Within r2SCAN+rVV10, a shorted capacitor of polar (Pca21) Hf0.5Zr0.5O2 (111) between Pt(111) electrodes (6 cation planes thick, ordered alloy, fcc Pt strained to fit the film, abrupt single-domain model, polarization counted from cubic fluorite, polarized from bottom to top, with one O vacancy just under cation plane 6 from the bottom (by its place in the cubic fluorite), on a site that is fourfold in the bulk, one per 45 Å², neutral cell, planes counted from the interface that the polarization points away from) (remark: not checked against measurements; an electrode reconstructed) is found to have a defect-induced Δ(E_band − E_F) in cation plane 1 of -0.14 eV, a defect-induced Δ(E_band − E_F) in cation plane 2 of -0.24 eV, a defect-induced Δ(E_band − E_F) in cation plane 3 of -0.37 eV, a defect-induced Δ(E_band − E_F) in cation plane 4 of -0.49 eV, a defect-induced Δ(E_band − E_F) in cation plane 5 of -0.67 eV and a defect-induced Δ(E_band − E_F) in cation plane 6 of -0.26 eV. Within r2SCAN+rVV10, the W/o-Hf0.5Zr0.5O2/W stack in short circuit ((001)-oriented Pca2_1 film, (110)-oriented metal) (film of 8 cation layers, cation-ordered alloy, lattice-matched bcc W, sharp interfaces and a single domain, cubic fluorite as the P = 0 reference, upward polarization, one extra H atom between bottom-counted cation planes 4 and 5, areal density (1/79) Å⁻², no net charge in the cell, plane numbering starting at the interface P points away from) (remark: not checked against measurements) is found to have a defect-induced Δ(E_band − E_F) in cation plane 1 of -0.08 eV, a defect-induced Δ(E_band − E_F) in cation plane 2 of -0.23 eV, a defect-induced Δ(E_band − E_F) in cation plane 3 of -0.35 eV, a defect-induced Δ(E_band − E_F) in cation plane 4 of -0.47 eV, a defect-induced Δ(E_band − E_F) in cation plane 5 of -0.40 eV and a defect-induced Δ(E_band − E_F) in cation plane 6 of -0.29 eV.